Simulation summary

With HSE06 hybrid DFT, we obtain for MgZrAg (P4/nmm, No. 129) a lowest zone-center optical phonon frequency (negative if imaginary) of 77.79 1/cm.
With DFT (PBEsol), we obtain for VWO4 (Pmc21) a magnetic moment per atom of 0.31 μ_B/atom.